Computed values

PET-OMat-S (machine-learned potential) gives a NiNbZrSi2(100) slab in C2/m, No. 12 (8.7 Å film) a surface formation energy of 2.35 J m⁻².
PET-OMat-S (machine-learned potential) gives the (100) surface of YCo2Si2 in I4/mmm (11.5 Å film) a surface formation energy of 2.02 J m⁻².
DFT (r2SCAN) gives a Sc2SbBi(100) slab in Pbcm, No. 57 (8.3 Å film) a surface formation energy of 0.92 J m⁻².
DFT (PBEsol) gives the (100) surface of FePdP in P4/nmm (10.8 Å film) a surface formation energy of 1.87 J m⁻².
DFT (PBEsol) gives a GaAg6Au5(001) slab in Immm, No. 71 (17.9 Å film) a surface formation energy of 1.14 J m⁻².
hybrid DFT (HSE06) predicts that a Ga2ZnPdSc4(11-20) slab in R-3m, No. 166 (11.7 Å film) (remark: doubtful: it includes the strain energy of another functional's geometry) has a surface formation energy of 1.35 J m⁻².
PET-OMat-S+D3(BJ) (machine-learned potential) gives a K3BP2(110) slab in C2/c, No. 15 (18.5 Å film) a surface formation energy of 0.38 J m⁻².
In the lab, TiO2 (anatase, I41/amd) shows a mean surface energy of 0.7 J/m². DFT (PBEsol) predicts that an anatase titanium dioxide(101) slab in I41/amd, No. 141 (10.5 Å film) has a surface formation energy of 0.57 J m⁻².